Ge(100)-(2×1) with each dimer carrying OH on one atom and H on the other, OH always on the same side of the row, reaction O-H* + AlCl3 → O-AlCl2* + HCl (first ligand exchange), 1.28 nm² simulation cell | r2SCAN+rVV10 | length of the newly formed Al-O bond in the product: 1.72 Å
hydroxylated (0001) surface of α-Al<sub>2</sub>O<sub>3</sub> with a bridging OH density of 15.3 nm⁻², reaction O-H* + AlBr3 → O-AlBr2* + HBr (first ligand exchange), 1.37 nm² simulation cell | r2SCAN+rVV10 | length of the newly formed Al-O bond in the product: 1.77 Å
InGaZnO<sub>4</sub> (amorphous, bare surface), reaction AlCl3 → AlCl2* + Cl* (dissociative adsorption), computational cell spanning 1.16 nm^2 | r2SCAN+rVV10 (remark: one patch of a glass that a learned potential made) | new Al-O bond length in the product: 1.80 Å | new Cl-Zn bond length in the product: 2.28 Å
alpha-cristobalite SiO<sub>2</sub> (101) surface, single silanol coverage 4.9 /nm², reaction O-AlEt2* + H2O → O-AlEt(OH)* + C2H6 (co-reactant's ligand exchange; following O-H* + AlEt3 → O-AlEt2* + C2H6; the grafted Al is bonded to one O and one OH of the surface), 1.63 nm² simulation cell | r2SCAN+rVV10 | length of the newly formed Al-O bond in the product: 1.70 Å | length of the newly formed H-O bond in the product: 0.99 Å
hydroxylated monoclinic HfO2(-111), with 2.3 terminal OH and 2.3 bridging OH per nm², reaction O-H* + AlMe2(OiPr) → O-AlMe(OiPr)* + CH4 (first ligand exchange), computational cell spanning 1.31 nm^2 | r2SCAN+rVV10 | new Al-O bond length in the product: 1.82 Å
hydroxylated monoclinic ZrO2(001), with 7.5 bridging OH per nm², reaction O-H* + AlMe2(OiPr) → O-AlMe(OiPr)* + CH4 (first ligand exchange), 1.07 nm² cell | r2SCAN+rVV10 | length of the newly formed Al-O bond in the product: 1.78 Å